DFT results

(110) ordered Ga0.75Al0.25N surface (space group #215), outermost layer GaAlN2, subsurface Ga2N2, from the bulk band edges by hybrid DFT (HSE06) → electron affinity 3.0 eV
Ba4ZrRu3O12 (space group #166), neutral missing O atom, 18h site at (0.16, 0.84, 0.46), O-rich conditions by DFT (r2SCAN) → unrelaxed formation energy 4.11 eV, change of net moment 0.0 μB
SrIn2O4 (space group Pnma), In vacancy, site 4c at 0.07 0.25 0.39, in the growth that favours it most by r2SCAN with HSE06 band edges (remark: further charges may be stable) → formation energy with Fermi level at valence band top (charge +1) 4.15 eV, formation energy with Fermi level at valence band top (charge 0) 5.57 eV, formation energy with Fermi level at valence band top (charge -1) 6.82 eV, formation energy with Fermi level at valence band top (charge -2) 7.46 eV, formation energy with Fermi level at valence band top (charge -3) 9.62 eV
(001) ordered inverse spinel Mg2TiO4 surface, outermost layer half a plane of Mg, subsurface O, from the bulk band edges by DFT (r2SCAN) → electron affinity 2.5 eV
Y7ScO12 (space group #15) by DFT (r2SCAN) → energy above hull 14 meV/atom, cohesive energy 7.21 eV/atom, density 4.91 g/cm³
Ba2MgIn7 (space group P-4m2), (112) surface, ending in 2 In over Ba2MgIn3 by DFT (r2SCAN) → tensile surface stress averaged over directions 1.1 N/m
Sr2Pt3ZnSi4 (space group P-4m2), neutral Sr vacancy, Sr-rich by DFT (r2SCAN) → formation energy 3.9 eV
Pb2CdO2Cl2 (space group C2/m) by r2SCAN+rVV10 → exfoliation energy 22.7 meV/Å², exfoliation energy 76 meV/atom, layer ionisation energy 6.24 eV, layer electron affinity 2.59 eV